DFT results

reaction Ru(hfac)2* + O* → Ru(hfac)* + CF3C(O)2CHC(CF3)O* on Ru(0001), hfac: hexafluoroacetylacetonate; RPBE//rev-vdW-DF2 (remark: close to its periodic image, so may depend on the cell's size; only an estimate, as no saddle converged); transition-state energy relative to the separately adsorbed reactants: 2.55 eV
MoCl₅ + B → MoCl₄ + BCl reaction with all species adsorbed on Mo(110); RPBE//rev-vdW-DF2 (remark: a lower path, on which other bonds change too, may exist; only an estimate, as no saddle converged); transition-state energy relative to the separately adsorbed reactants: 0.73 eV